Calculations on W(110)/β-gallia-type Ga2O3(100) with r2SCAN+rVV10 yield an interfacial distance of 1.85 angstrom.

Calculations on NaCuSi3S7 [P31] with r²SCAN yield a modulus of rigidity (G) of 21 GPa and a tensile modulus of 52 GPa.

Calculations on hexagonal WN(0001) on cubic CdF2(111) with r2SCAN+rVV10 (remark: this method failed a lab check: work of separation) yield a W_sep of 1.63 J m-2.

Calculations on P63/mmc PtSn(10-10) on P63mc AlN(11-20) with r2SCAN+rVV10 (remark: this method failed a lab check: work of separation) yield a W_sep of 1.30 J m-2.

Calculations on the cubic NaF(100)/TiO2(100) [P42/mnm] heterointerface with r2SCAN+rVV10 with HSE06 band edges yield a hole barrier from the film into the substrate of -0.126 eV and an electron barrier from the substrate into the film of 5.34 eV.

Calculations on tetragonal TaMoN(001) on t-ZrO2(001) with r2SCAN+rVV10 yield a shortest interfacial contact distance of 2.09 angstrom and an interface dipole barrier of -0.841 eV.

With r2SCAN+rVV10, we obtain for cubic RuAl(100) on cubic NaCl(100) a shortest interfacial contact distance of 2.53 angstrom and an interface dipole barrier of 1.77 eV.

With r2SCAN+rVV10 with HSE06 band edges, we obtain for Au(111)/ThO2(110) an E_c − E_F at the interface of 4.12 eV.

With r2SCAN+rVV10, we obtain for hexagonal GaN(11-20) on chalcopyrite AgGaTe2(101) a W_sep of 0.672 J m-2, a shortest interfacial contact distance of 2.20 angstrom and an interface dipole barrier of 0.232 eV.

With r2SCAN+rVV10, we obtain for P4/mmm PdHg(101) on I4/mcm Nb5Ge3(110) a W_sep of 2.82 J m-2, a shortest interfacial contact distance of 2.40 angstrom and a ΔΦ (film relative to the substrate) of 0.825 eV.

Calculations on Pm-3n Nb3Pt(111) on Fm-3m CdF2(111) with r2SCAN+rVV10 with HSE06 band edges (remark: this method failed a lab check: a barrier's change between two metals on one substrate) yield an E_c − E_F at the interface of 0.620 eV and an E_F − E_v at the interface of 4.60 eV.

With r2SCAN+rVV10 with HSE06 band edges, we obtain for the cubic YSb(100)/tetragonal PrOCl(001) interface (remark: this method failed a lab check: a barrier's change between two metals on one substrate; 4f levels left out) an E_c − E_F at the interface of 1.41 eV and an E_F − E_v at the interface of 4.48 eV.